We ran r2SCAN on TaC (tantalum carbide) (space group Fm-3m) (pure shear stress on the (110) plane in the [1-10] direction) (remark: past the first instability in r2SCAN) and found that its minimum eigenvalue of the acoustic tensor at 10.5% shear strain is 129.9 GPa and its minimum eigenvalue of the acoustic tensor at 17.5% shear strain is 34.9 GPa.
We ran rev-vdW-DF2 on the band of the skeletal bend at CH bonded to two C and two Ta (mixed with the symmetric Ta-C stretch of CH bonded to two C and two Ta; the lower in wavenumber of 2 such; 2 modes per cell) at the reacting site after the step RuCp2 → Ru(C5H5)* + C5H5* on bare (110)-oriented Ta (A_cell = 1.2 nm²) (remark: not checked against measurements; the product may have lower forms) and found that its integrated IR absorption intensity per cell, polarised along the surface normal is 0.1 km/mol.
When an O atom (bonded to 3 Ga; 2.05 Å from the defect) at an O vacancy (charge 0; the missing O was bonded to 1 In and 3 Ga; nearest metals Ga at 1.4 Å, In at 2.0 Å, Ga at 2.3 Å, Ga at 2.6 Å and Ga at 3.5 Å) in amorphous In-Ga-Zn oxide (In:Ga:Zn = 1:2:1) is calculated with r2SCAN (remark: not checked against measurements; a learned potential made the glass; with the core hole its sign may differ), the O 1s binding energy shift without final-state effects, relative to the O average in the defect-free film is 0.34 eV and the initial-state chemical shift of the O 1s XPS binding energy from the same atom's defect-free value is 0.44 eV.
When a single Bi adatom on Ru(0001) is calculated with r2SCAN+rVV10, the closest Ru separation at the energetically most favourable adsorption site is 2.73 Å, the adatom height at the lowest-energy site, relative to the outermost atom of the clean surface is 2.21 Å, the net atomic charge from Bader analysis at the most stable site is 0.24 e, the absolute value of the Hirshfeld-projected spin moment on the adatom, most stable site is 0.00 μ_B and the energy in the hcp hollow less that in the fcc hollow is -0.030 eV.
When a surface N atom (bonded to 2 H, and to O of the adsorbate; donating an H bond to N; 0.7 Å above the adsorbate-free surface's top heavy atom) beside reacted O3 (split into H2NO (with NH2 from the slab, with no bond to the surface) and O2 (on Si)) on (101) surface of α-cristobalite SiO2 with NH2 at a coverage of 4.9 nm⁻² (θ = 0.61 nm⁻²) is calculated with r2SCAN on r2SCAN+rVV10 geometries (remark: one of several forms of this termination; the surface is metastable, as it has a lower form; other products may be lower), the ground-state q_Bader(N) is -0.45 e and the N Bader charge (core-hole state, incl. hole charge) is -0.71 e.
We ran ωB97M-V without VV10//ωB97X-D3(BJ) on gaseous MgCp(tBu) (name: (tert-butyl)(cyclopentadienyl)magnesium) and found that its permanent electric dipole moment is 1.15 D.
We ran r2SCAN ΔSCF on r2SCAN+rVV10 geometries on a C atom (in C6H6N; bonded to H and 2 C; one of 5 alike) of the adsorbed product of the step OH* + aniline → NHPh* + H2O on hydroxylated cubic bixbyite In2O3(111) (3.4 bridging OH/nm²) (θ = 0.56 nm⁻²) (remark: not checked against measurements; the product may have lower forms) and found that its core-level C 1s binding-energy shift (relative to C bonded to H and 2 C in gaseous aniline, C-C 1.39 to 1.40 Å) is -1.32 eV, its initial-state part of the C 1s shift (relative to C bonded to H and 2 C in gaseous aniline, C-C 1.39 to 1.40 Å) is 0.15 eV and its final-state (screening) part of the C 1s shift (relative to C bonded to H and 2 C in gaseous aniline, C-C 1.39 to 1.40 Å) is -1.47 eV.
We ran HSE06 on S on Si's site next to S on Si's site in diamond cubic Si (space group Fd-3m) (charge +1, spin 1/2, about D3d symmetry, nucleus: Si with 1 S at 2.30 Å and 3 Si at 2.33 to 2.36 Å, with the most spin, mean of 6 alike) (remark: probably depends on the cell's size; sensitive to the k-mesh; the isotropic part lacks core polarization) and found that its Si-29 contact hyperfine constant is -15.4 MHz and its anisotropic ²⁹Si hyperfine constant b (A∥ = a + 2b) is -4.77 MHz.